Simulation summary

DFT-r2SCAN predicts that an O atom (bonded to 2 Ga and 1 Zn; 2.99 Å from the defect) at interstitial H (charge +1; as a hydroxyl; nearest metals In at 2.4 Å, In at 2.6 Å, Ga at 2.9 Å, Ga at 3.0 Å and Zn at 3.2 Å) in low-density a-InGaZnO4 (ρ = 5.24 g/cm³) (remark: such values missed their lab check; a learned potential made the glass) has a ¹⁷O quadrupolar coupling constant C_Q of 5.35 MHz and an EFG asymmetry parameter η of 0.62.